HfSiO4 (I4_1/amd), missing O atom adjacent to a H interstitial, in the q = -3 charge state by DFT-r2SCAN (remark: such values missed their lab check, which had only other elements; the frozen core may make Hf's shifts 10 to 20% too large) => ΔEB(Hf 4f) w.r.t. perfect bulk (initial-state approx., 1 atom, 1.6 Å from defect center) -3.20 eV, ΔEB(Hf 4f) w.r.t. perfect bulk (initial-state approx., 1 atom, 2.1 Å from defect center) -1.97 eV
ZrHfO4 (Pc), F replacing O adjacent to Ti replacing Hf, ferroelectric orthorhombic phase with alternating (001) planes of Hf and Zr, q = +1, at the O site neighboring 2 Hf at 2.04–2.13 Å and 1 Zr at 2.17 Å by DFT-r2SCAN (remark: such values missed their lab check, which had only other elements; the frozen core may make Hf's shifts 10 to 20% too large) => ΔEB(Hf 4f) w.r.t. perfect bulk (initial-state approx., 1 atom, 3.0 Å from defect center) 0.35 eV